{"formula": "Al2BiTiO6", "sg": "#146", "case": "neutral Ti monovacancy (V_{Ti}), pure-element reservoirs, 40-atom supercell", "xc": "GGA-PBEsol", "defect formation enthalpy ΔHf [eV]": 1.62}
{"formula": "AlFe14Si", "sg": "#123", "case": "neutral Fe monovacancy (V_{Fe}) (site 1 of 5), pure-element reservoirs, 32-atom supercell", "xc": "r2SCAN+rVV10", "remark": "doubtful: it includes the strain energy of another functional's geometry", "defect formation enthalpy ΔHf [eV]": 2.14}
{"formula": "InSbSe3", "case": "neutral Se monovacancy (V_{Se}) (next to 3 In and 3 Sb) in a sheet, pure-element reservoirs, 20-atom supercell", "xc": "HSE06 hybrid DFT", "remark": "doubtful: it includes the strain energy of another functional's geometry", "defect formation enthalpy ΔHf [eV]": 1.82}
{"formula": "NbTaHfC3", "sg": "#99", "case": "neutral C monovacancy (V_{C}) (next to 4 Nb and 2 Ta), pure-element reservoirs, 48-atom supercell", "xc": "r2SCAN+SOC", "remark": "doubtful: it includes the strain energy of another functional's geometry", "defect formation enthalpy ΔHf [eV]": 0.44}
{"formula": "In4Ga2As3Sb3", "sg": "Pm", "case": "neutral Sb-on-As antisite (site 3 of 3), 24-atom cell, from the pure elements", "xc": "r2SCAN+SOC", "remark": "doubtful: it includes the strain energy of another functional's geometry", "defect formation enthalpy ΔHf [eV]": 0.26}
{"formula": "Zn3PtRhIrY3", "sg": "#143", "case": "neutral Y monovacancy (V_{Y}), pure-element reservoirs, 27-atom supercell", "xc": "PET-MAD-S 1.6 (machine-learned potential)", "defect formation enthalpy ΔHf [eV]": 3.83}
{"formula": "Cd4Hg3S6Se", "sg": "R3m", "case": "neutral S vacancy (site 1 of 6), 42-atom cell, from the pure elements", "xc": "PET-OMat-S (machine-learned potential)", "defect formation enthalpy ΔHf [eV]": 2.66}
{"formula": "Sn6ScLa", "sg": "#123", "case": "neutral Sc-on-Sn antisite (Sc_{Sn}) (next to 4 Sc and 8 Sn), pure-element reservoirs, 32-atom supercell", "xc": "GGA-PBEsol", "remark": "doubtful", "defect formation enthalpy ΔHf [eV]": -1.19}